Simulation summary

Formula  Case  Method  Remark  Log10 of the reaction probability per collision (100 °C, high-pressure limit)  Log10 of the reaction probability per collision (200 °C, high-pressure limit)  Log10 of the reaction probability per collision (300 °C, high-pressure limit)  Log10 of the reaction probability per collision (400 °C, high-pressure limit)
gas-phase ligand exchange between Rh(CH₂CHCH₂)₃ and SiCl₄ to form Rh(CH₂CHCH₂)₂Cl and SiCl₃CH₂CHCH₂  -  transition-state theory with Eckart tunneling on ωB97M-V//ωB97X-D3(BJ)  not checked against measurements; part of the path wasn't followed, so the barrier may be higher  -21.2  -18.0  -15.9  -14.5
gas-phase silylation Cu(iPr-amd) + Si2H6 → Cu(SiH3) + SiH3N(C(CH3)(NCH(CH3)2))(CH(CH3)2)  iPr-amd: N,N'-diisopropylacetamidinate  transition-state theory with Eckart tunneling on ωB97M-V//ωB97X-D3(BJ)  not checked against measurements; overstated, as the saddle lies below the reactants  -1.2  -2.3  -3.0  -3.4
the gas-phase ligand exchange Ga(CH3)3 + SiH2I2 → Ga(CH3)2I + SiH2ICH3  -  transition-state theory with Eckart tunneling on ωB97M-V//ωB97X-D3(BJ)  not checked against measurements  -18.5  -15.8  -14.0  -12.7
gas-phase ligand exchange between IrF₆ and Al(CH₃)₂Cl to form IrClF₅ and Al(CH₃)₂F  -  transition-state theory with Eckart tunneling on ωB97M-V//ωB97X-D3(BJ)  not checked against measurements; in ωB97M-V at 300 °C it's limited by collisions, so only an upper bound; overstated, as the saddle lies below the reactants; the pair may be trapped as a complex; strong spin-orbit coupling is left out  0.0  0.0  0.0  0.0